DFT results

At the HSE06 level, the (001) surface of cubic MnTiF6 (#225) (4.0 Å thick film) shows a valence band maximum below the vacuum level of 8.65 eV.
According to mBEEF, Pt-site Rh (site 3 of 3) in a sheet of VPt3S2Se6 (with 16.7% rhodium) has a valence band maximum below the vacuum level of 5.87 eV.
At the HSEsol level, a nanosheet of Ni2SeS3 shows a valence band maximum below the vacuum level of 5.78 eV.
At the PBEsol level, I-site Sn (site 2 of 2) in a sheet of LiInI4O12 (1 in every 8 substituted) (remark: doubtful) shows a valence band maximum below the vacuum level of 6.84 eV.
According to r²SCAN+D3(BJ)-ATM, the (100) surface of Rb2CdF2Cl2 (I4/mmm) (11.4 Å film) has a valence band maximum below the vacuum level of 6.29 eV.
According to EV93, the (010) surface of orthorhombic Si4C3Ge (#26) (11.3 Å thick film) has a valence band maximum below the vacuum level of 4.72 eV.
At the LDA level, a nanosheet of monoclinic SnPO3F (#14) (number of layers: 2) shows a valence band maximum below the vacuum level of 6.76 eV.
According to PBEsol+D3, the (010) surface of orthorhombic MgCdSSe (#26) (7.2 Å thick film) has a valence band maximum below the vacuum level of 6.05 eV.
At the HSEsol level, the (100) surface of Cs2Te3 (Immm) (8.8 Å film) shows a valence band maximum below the vacuum level of 3.81 eV.
At the HSE06 level, a film, in (100) orientation, of KNa2VO4 (~14 Å thick, indexed on the ordered crystal's axes, outermost O replaced by S) shows a valence band maximum below the vacuum level of 7.04 eV.
At the r²SCAN+D3(BJ)-ATM level, the (100) surface of tetragonal CsKPdH4 (#119) (6.1 Å thick film) shows a valence band maximum below the vacuum level of 4.43 eV.
According to r²SCAN+rVV10, the (110) surface of monoclinic Y2NiF8 (#12) (11.0 Å thick film) has a valence band maximum below the vacuum level of 5.42 eV.
According to PBEsol+D3(BJ), a sheet of SrS2O6 (R3) (4 layers) has a valence band maximum below the vacuum level of 7.97 eV.
At the LDA level, the (010) surface of orthorhombic BeZn2S3 (#44) (11.0 Å thick film) shows a valence band maximum below the vacuum level of 6.17 eV.
According to HISS, a sheet of GeSbTe3 (R-3) (2 layers) has a valence band maximum below the vacuum level of 5.17 eV.
According to HSE06+D3, a nanosheet of tetragonal PH4Br (#129) (1L) has a valence band maximum below the vacuum level of 7.12 eV.
According to HSE06, the (100) surface of orthorhombic RbNa2H3 (#71) (7.6 Å thick film) has a valence band maximum below the vacuum level of 4.55 eV.
According to r²SCAN+D4+SOC, the (010) surface of orthorhombic InGa2Sb3 (#36) (11.4 Å thick film) has a valence band maximum below the vacuum level of 4.59 eV.
According to LDA, a sheet of BiSb2GaSe6 has a valence band maximum below the vacuum level of 5.35 eV.
At the SCAN level, the (100) surface of orthorhombic KP (#19) (12.0 Å thick film) shows a valence band maximum below the vacuum level of 2.48 eV.
At the HISS level, a nanosheet of rhombohedral WSTe (#160) (number of layers: 2) (remark: doubtful) shows a valence band maximum below the vacuum level of 4.07 eV.
According to r²SCAN+rVV10, a sheet of WMo2S4Te2 (Cm) (2 layers) has a valence band maximum below the vacuum level of 5.21 eV.
According to HLE17, the (010) surface of orthorhombic Cd2HgO3 (#44) (16.2 Å thick film) has a valence band maximum below the vacuum level of 7.07 eV.
At the BEEF-vdW level, a sheet of Sn5S2Se8 (C2/m) (2 layers) shows a valence band maximum below the vacuum level of 6.33 eV.
At the PBEsol level, the (010) surface of monoclinic CaYO2Cl (#12) (5.9 Å thick film) shows a valence band maximum below the vacuum level of 5.06 eV.
At the r2SCAN level, the (11-20) surface of hexagonal KCrO2 (#194) (6.1 Å thick film) (remark: not the ground state) shows a valence band maximum below the vacuum level of 1.93 eV.
According to vdW-DF3-opt2, As-site P in a sheet of InAsS3 (1 in every 4 substituted) has a valence band maximum below the vacuum level of 6.00 eV.
At the WC level, the (110) surface of pyrite-type SiN2 (7.9 Å thick film) shows a valence band maximum below the vacuum level of 5.40 eV.
At the LDA level, the (100) surface of YAgSnTe3 (P21/m) (8.5 Å film) shows a valence band maximum below the vacuum level of 4.37 eV.
According to SCAN, the (110) surface of Pb3Se2Te (P2/m) (11.4 Å film) has a valence band maximum below the vacuum level of 4.82 eV.
At the PBEsol level, the (110) surface of tetragonal SnGe3 (#122) (film thickness: 8.3 Å, termination: H) shows a valence band maximum below the vacuum level of 4.43 eV.
According to HSE06, a neutral Se vacancy in a sheet of Sb2SSeTe (simulation box of 20 atoms) has a valence band maximum below the vacuum level of 5.00 eV.